Simulation summary

* Zr3Au2Zn4 (space group C2/m): r²SCAN a-axis lattice constant 9.800 Å, unit-cell parameter b 4.492 Å, c 8.346 Å, ρ 9.869 g/cm^3, ⟨dNN⟩ 2.692 Å, cell angle beta (conventional cell) 121.7 deg
* Sr2Cu3O5 (space group Cmmm), point defect Lu_Sr, 1/8 substitution: r²SCAN a-axis lattice constant 3.906 Å, unit-cell parameter b 19.40 Å, c 3.404 Å, ⟨d⟩ from the doped site to its 8 NNs 2.411 Å, relative change in volume per atom -1.880 %
* MgRh2PdB (space group P4/mmm): r²SCAN a-axis lattice constant 4.083 Å, c 4.125 Å
* orthorhombic tungsten monoboride, substitutional vanadium on the tungsten site, 1/14 substitution: r²SCAN a-axis lattice constant 3.158 Å, unit-cell parameter b 8.418 Å, c 3.086 Å, ⟨d⟩ from the doped site to its 7 NNs 2.315 Å, relative change in volume per atom -0.858 %
* Au3InSnBi (space group R3): PBEsol a-axis lattice constant 6.490 Å, c 11.20 Å
* Mn2Pt6Ni (space group Fmmm): PBEsol (remark: not the ground state) a-axis lattice constant 3.863 Å, unit-cell parameter b 11.25 Å, c 11.59 Å, ρ 17.65 g/cm^3, ⟨dNN⟩ 2.603 Å, mean interatomic distance between manganese and its 12 nearest neighbouring atoms 2.670 Å
* SrMnSb2 (space group P4/nmm), point defect Cd_Sb (8-fold site), 1/16 substitution: r²SCAN (remark: not the ground state) a-axis lattice constant 4.419 Å, c 11.82 Å, ⟨d⟩ from the doped site to its 8 NNs 3.301 Å, relative change in volume per atom -0.163 %
* HfIrAl5 (space group P4/mmm), point defect Nb_Hf, 1/4 substitution: r²SCAN a-axis lattice constant 4.174 Å, c 6.690 Å, ⟨d⟩ from the doped site to its 12 NNs 2.887 Å, relative change in volume per atom -0.839 %